First-principles data

- MnCoS2 in R-3m, (11-20) surface, 5.3 Å film: DFT-LDA density of states within about 0.2 eV of the Fermi energy 0.948 states/eV per atom, electron spin polarization in an energy window around EF -47.32 %, highest spin moment of any atom 3.613 μ_B
- ZnCdV2O7 in C2: GGA-PBE (remark: doubtful: it includes the strain energy of another functional's geometry) ΔEf -1.9 eV per atom
- MoFePtNi in P4mm, (110) surface, 7.6 Å film: GGA-PBE vacuum work function 4.7 eV
- Zn2HfGeO6 in R3: MACE-MPA-0 (machine-learned potential) bulk modulus 165 GPa
- indium monosulfide in R3m, nanosheet, 2 layers: PBE+D3(BJ) ionization energy 6.1 eV
- LuIn2GaO6 in R3, neutral Ga vacancy, 40-atom cell: GGA-PBE mean radial shift ⟨Δr⟩ of the defect's first neighbours (negative if inward) 0.261 Å, greatest distance moved by any host atom 0.302 Å
- 4H-silicon carbide, (10-10) surface, 8.0 Å film, hydrogen-capped: PET-MAD-S 1.6 (machine-learned potential) excess energy per unit surface area vs. the bulk and free H2 molecules 0.078 J m⁻²
- SnSi2Ge3 in I-4m2, (100) surface, 8.1 Å film, hydrogen-capped: GGA-PBE ionization energy 4.3 eV
- ordered Hg0.5Zn0.5S0.75Se0.25 in P3m1: Stillinger-Weber (force field) average volume per atom 23 Å3/atom
- Ni3Sn4 in C2/m, (001) surface, 15.0 Å film: DFT-LDA (remark: doubtful: it includes the strain energy of another functional's geometry) surface formation energy 1.3 J m⁻²
- Li4BrCl3 in Pm-3m: GGA-PBEsol static dielectric constant 15
- PtPdSi2 in Pmn21, (100) surface, 3.5 Å film: GGA-PBEsol vacuum work function 4.9 eV
- CoNiCu in I4mm, (110) surface, 8.7 Å film: GGA-PBE vacuum work function 4.5 eV
- Mg2Cu3Si in P63/mmc, (10-10) surface, 4.3 Å film: GGA-PBEsol vacuum work function 3.9 eV
- ordered Ge0.4Si0.6 in C2/m, (001) surface, 10.6 Å film, hydrogen-capped: HSE ionization energy 5.3 eV
- Hf3C2N in Immm, neutral H interstitial (H(i)), 30-atom cell: GGA-PBEsol greatest distance moved by any host atom 0.092 Å